Crystal, Case, Method, Remark, Result
the reaction cyclo[CH2CHCHCHCHCH]* → C6H6* + H* on Ru(10-11), -, RPBE//rev-vdW-DF2, the saddle is mainly another motion than the bond's breaking, forward activation barrier from the adsorbed reactant 0.42 eV
reaction cyclo[C(CF3)CHC(CF3)OSiHO]* → SiHOC(CF3)(CHC(CF3)(O))* on Rh(111), -, RPBE//rev-vdW-DF2, -, forward activation barrier from the adsorbed reactant 0.53 eV
reaction Cu(dmap)2* → Cu(dmap)* + dmap* on Al-terminated θ-CuAl2(001) precovered with 1.1 dmap per nm², "1.83 nm² cell, dmap: 1-dimethylamino-2-propoxide", optB88-vdW//rev-vdW-DF2, the same calculation in rev-vdW-DF2 missed its lab check on clean surfaces' barriers; the surface itself rearranges, forward activation barrier from the adsorbed reactant 0.20 eV; ETS relative to the gas-phase reactant -4.47 eV
dissociation of adsorbed C2H6 into 2 adsorbed CH3 on the Al-terminated Al3Ta(110) surface, -, rev-vdW-DF2, this method missed its lab check, forward activation barrier from the adsorbed reactant 2.57 eV; ETS relative to the gas-phase reactant 2.36 eV
reaction Ti(NH2)CpCl3* → Ti(NH2)CpCl2* + Cl* on N/Ti-terminated TiN(100), -, rev-vdW-DF2, this method missed its lab check, forward activation barrier from the adsorbed reactant 0.77 eV
the reaction CH2CH* → C2H2* + H* on Mo(321), -, r²SCAN+rVV10//rev-vdW-DF2, the same calculation in rev-vdW-DF2 missed its lab check, forward activation barrier from the adsorbed reactant 0.27 eV
*CCO → *C2 + *O over Ir(111), -, rev-vdW-DF2, this method missed its lab check, forward activation barrier from the adsorbed reactant 3.14 eV
cleavage of adsorbed cyclo[CH(SiH3)CHCHCHCH] into adsorbed cyclopentadienyl and adsorbed SiH3 on the Si-terminated CoSi2(111) surface, -, RPBE//rev-vdW-DF2, "the reactant is unbound in this method, so this means little", forward activation barrier from the adsorbed reactant 0.98 eV
"elementary step *SiI3OC(CH3)(CHC(CH3)(O)) → *acac + *SiI3 over IrSi(011) (Si-terminated, cell with b < a < c)", acac: acetylacetonate, optB88-vdW//rev-vdW-DF2, "the same calculation in rev-vdW-DF2 missed its lab check; a lower, chelated state may have been missed; only an estimate, as no saddle converged; further bonds break past the saddle", forward activation barrier from the adsorbed reactant 0.82 eV
C2H4* → CH2CH* + H* on Al/Ni-terminated NiAl(110), -, RPBE//rev-vdW-DF2, "the reactant is unbound in this method, so this means little", forward activation barrier from the adsorbed reactant 1.09 eV
dissociation of adsorbed CH3CH2CH2CH2 into CH3CH2CH2CH* and H* on Al-terminated Al3Ti(110), -, r²SCAN+rVV10//rev-vdW-DF2, the same calculation in rev-vdW-DF2 missed its lab check, forward activation barrier from the adsorbed reactant 1.01 eV
fragmentation of surface-bound CCHCHC into surface-bound CHCHC and a carbon adatom on the silicon-terminated (021) face of C49 TiSi2 (axes chosen so that a < c < b), -, rev-vdW-DF2, this method missed its lab check, forward activation barrier from the adsorbed reactant 1.37 eV
"F atom transfer from adsorbed SiF4 to the Si-terminated (112) surface of tetragonal MoSi2, leaving SiF3*", -, rev-vdW-DF2, this method missed its lab check; DFT didn't follow the whole path, forward activation barrier from the adsorbed reactant 0.83 eV; ETS relative to the gas-phase reactant 0.61 eV
reaction Si(CH3)(N(C(CH3)(NCH(CH3)2))(CH(CH3)2))* → iPr-amd* + SiCH3* on Co(0001), "iPr-amd: N,N'-diisopropylacetamidinate", optB88-vdW//rev-vdW-DF2, the same calculation in rev-vdW-DF2 missed its lab check, forward activation barrier from the adsorbed reactant 0.30 eV
reaction Mo(N(CH3)2)2(NH)* → Mo(N(CH3)2)2* + NH* on Mo/N-terminated β-Mo2N(001), -, r²SCAN+rVV10//rev-vdW-DF2, the same calculation in rev-vdW-DF2 missed its lab check, forward activation barrier from the adsorbed reactant 1.31 eV
AlCl* -> Al* + Cl* on Al/Ir-terminated IrAl (110), -, optB88-vdW//rev-vdW-DF2, the same calculation in rev-vdW-DF2 missed its lab check, forward activation barrier from the adsorbed reactant 1.17 eV; ETS relative to the gas-phase reactant -2.08 eV
surface reaction Al(CH3)2F* → Al(CH3)2* + F* on the Al-terminated γ-TiAl(110) surface, -, r²SCAN+rVV10//rev-vdW-DF2, the same calculation in rev-vdW-DF2 missed its lab check; the slab's lower magnetic state isn't used; the top lies below the separated reactants or products, forward activation barrier from the adsorbed reactant 0.62 eV; ETS relative to the gas-phase reactant -1.04 eV
reaction Ni(EtCp)2* → Ni(cyclo[C(CHCH3)CHCHCHCH])(EtCp)* + H* on Si-terminated NiSi2(111), -, RPBE//rev-vdW-DF2, -, forward activation barrier from the adsorbed reactant 0.62 eV; ETS relative to the gas-phase reactant 0.50 eV
reaction Rh(C2H4)2(Cp)* → Rh(C2H4)2* + (Cp)* on Al/Rh-terminated RhAl(110), -, r²SCAN+rVV10//rev-vdW-DF2, the same calculation in rev-vdW-DF2 missed its lab check; the saddle is mainly another motion than the bond's breaking, forward activation barrier from the adsorbed reactant 1.08 eV; ETS relative to the gas-phase reactant 0.13 eV
bond scission in Ta(CH3O)(NH3)* to give Ta(NH3)* and CH3O* on the N-terminated ε-TaN(10-11) slab, -, RPBE//rev-vdW-DF2, -, forward activation barrier from the adsorbed reactant 1.44 eV
the reaction EtCpH* → (EtCp)* + H* on Al-terminated RuAl(100), EtCpH: 1-ethylcyclopentadiene, optB88-vdW//rev-vdW-DF2, the same calculation in rev-vdW-DF2 missed its lab check, forward activation barrier from the adsorbed reactant 0.59 eV; ETS relative to the gas-phase reactant -0.98 eV
SiH3SiH* → SiH3* + SiH* on Co/Si-terminated CoSi(100), -, r²SCAN+rVV10//rev-vdW-DF2, the same calculation in rev-vdW-DF2 missed its lab check; the slab's lower magnetic state isn't used, forward activation barrier from the adsorbed reactant 0.35 eV